Computed values

## MoCl4/HCOOH process for Mo, MoCl4(g) + 2 HCOOH(g) → Mo(s) + 2 CO2(g) + 4 HCl(g)
rev-vdW-DF2 results
remark: this method missed its lab check, putting depositions too far uphill
E_elec(products) − E_elec(reactants): 0.50 eV
reaction Gibbs energy at 200 °C with all gaseous species at partial pressures of 1 bar: -1.50 eV
reaction Gibbs energy at 300 °C with all gaseous species at partial pressures of 1 bar: -1.84 eV
reaction Gibbs energy at 400 °C with all gaseous species at partial pressures of 1 bar: -2.19 eV

## reaction Ru(CH2CHCHCH2)(PhEt)(g) + 5 H2(g) → Ru(s) + PhEt(g) + 4 CH4(g), PhEt: ethylbenzene
RPBE//rev-vdW-DF2 results
remark: this method missed its lab check, putting depositions too far uphill
E_elec(products) − E_elec(reactants): -6.14 eV
reaction Gibbs energy at 200 °C with all gaseous species at partial pressures of 1 bar: -5.21 eV
reaction Gibbs energy at 300 °C with all gaseous species at partial pressures of 1 bar: -5.17 eV
reaction Gibbs energy at 400 °C with all gaseous species at partial pressures of 1 bar: -5.10 eV

## reaction RhCl(PF3)2(g) + 1/2 H2O2(g) → Rh(s) + 2 PF3(g) + 1/2 O2(g) + HCl(g)
RPBE//rev-vdW-DF2 results
remark: this method missed its lab check, putting depositions too far uphill
E_elec(products) − E_elec(reactants): 0.70 eV
reaction Gibbs energy at 200 °C with all gaseous species at partial pressures of 1 bar: -0.84 eV
reaction Gibbs energy at 300 °C with all gaseous species at partial pressures of 1 bar: -1.12 eV
reaction Gibbs energy at 400 °C with all gaseous species at partial pressures of 1 bar: -1.39 eV